DFT results

Ga3AlN4 in P3m1, No. 156
functional: PBE
V/N: 11.5 Å^3/atom

CoZnAsBr(11-20) surface in R3m, No. 160, 7.0 Å film
functional: LDA
remark: doubtful
density of electronic states g(E) within roughly 0.2 eV on either side of the Fermi level: 0.578 states/eV per atom

MgZnSe2(10-10) surface in R-3m, No. 166, 5.5 Å film
functional: revPBE+D3(BJ)
valence band maximum below the vacuum level: 4.95 eV

Rh (rhodium), (111)-oriented slab, about 11 Å thick, with Co for the outermost Rh
functional: PBE
work function Φ: 4.74 eV

Cs2NaCoF6 in R-3m, No. 166
functional: PBE+U
largest local magnetic moment (spin contribution): 3.263 μB

TaNb2C3 in P-3m1, No. 164, vanadium-on-Nb substitution, 1 in 8
functional: PET-MAD-S 1.6 (machine-learned potential)
energy of substitution: 0.41 eV

MgCu2-type ScNi2, Cu_Ni, 6.25% Cu
functional: LDA
density of electronic states g(E) within roughly 0.4 eV on either side of the Fermi level: 0.721 states/eV per atom

NbC (niobium carbide), (001)-oriented slab, about 11 Å thick, with Ti for the outermost Nb
functional: PBE
density of electronic states g(E) within roughly 0.2 eV on either side of the Fermi level: 0.419 states/eV per atom

NaLiAl2O4 in C2/m, (010) surface, 5.7 Å film
functional: HSE06@PBE
computed minimum vertical band gap: 5.202 eV

ZrSnSe4 in C2/m, No. 12, nanosheet, 1 layer
functional: LDA
density of electronic states g(E) within roughly 0.2 eV on either side of the Fermi level: 0.217 states/eV per atom

zinc-blende silver bromide
functional: LDA
incompressibility: 45 GPa
experimental value: AgBr (phase not stated): bulk modulus 41.95 GPa (195 K)

Zr3TiO8 in I-42m, No. 121
functional: PBE
unit-cell edge length a: 5.070 Å
unit-cell edge length c: 10.56 Å

beta-gold monoselenide, Cl_Se, 1 in 18
functional: PBE+D3(BJ)
density of electronic states g(E) within roughly 0.4 eV on either side of the Fermi level: 0.217 states/eV per atom

CdZn3O4 in R3m, N substituting for O (site 4 of 4), 25% N
functional: PBE+D3
remark: doubtful
total spin moment per cell: 0.134 μB
largest local magnetic moment (spin contribution): 0.055 μB

Sc2O3 in R-3c, (0001) surface, 4.8 Å film
functional: PBE
surface energy: 1.39 J m⁻²

Ni3In2Bi2 in C2/m
functional: r2SCAN
V/N: 19.6 Å^3/atom